At the TASK level, nitrogen in place of oxygen plus added hydrogen close to where amorphous Al₂O₃ meets the (001) surface of bixbyite-phase In₂O₃ (at a depth of 2.5 Å from interface 1 in bixbyite In₂O₃) (remark: one site in one model; one charge is only metastable; the passivant doesn't stay bonded at the defect; its depth differs with its charge; the same calculation in HSE06 missed its lab check) shows a transition level above valence band of bixbyite In2O3 (+2/+1) of -0.44 eV.